Computed values

trigonal BaCa2MgSi2O8 (P-3)
functional: G₀W₀@r2SCAN
calculated G0W0 band gap: 8.12 eV

monoclinic Sn5S6 (C2/m)
functional: r2SCAN+rVV10
density ρ: 4.88 g/cm³
energy relative to competing phases: 91 meV/atom
atomisation energy per atom: 3.68 eV per atom
N(EF): 0.31 per eV per atom

olivine-type Ca2SiSe4
functional: HSE06 hybrid DFT
calculated minimum direct band gap: 3.46 eV

orthorhombic Th5GeS4 (Immm), (103) surface plane
functional: r2SCAN meta-GGA
specific surface energy: 1.10 J m⁻²

Hf3ZrN4 (P63/mmc)
functional: r2SCAN meta-GGA
density ρ: 12.08 g/cm³
energy relative to competing phases: 30 meV/atom
atomisation energy per atom: 7.41 eV per atom
N(EF): 0.21 per eV per atom

tetragonal CaLa2Bi2 (P4/mbm)
functional: r2SCAN+rVV10
density ρ: 7.24 g/cm³
energy relative to competing phases: 6 meV/atom
atomisation energy per atom: 4.24 eV per atom
N(EF): 0.29 per eV per atom

monoclinic HfZrO4 (P21)
functional: HSE06 hybrid DFT
calculated minimum direct band gap: 5.85 eV
calculated E_gap with SO coupling: 5.68 eV

tetragonal Rb2HgCl2F2 (I4/mmm)
functional: r2SCAN meta-GGA
electron effective mass: 0.60 m_e